DFT results

| Compound | Space group | Method | Result |
|---|---|---|---|
| LiGa4GeSb3 | P-43m, No. 215 | r²SCAN+D4 | formation energy -0.2 eV/atom |
| Mg4HfN4 | C2/m, No. 12 | DFT (r2SCAN) | net magnetic moment 0.0 μB/atom |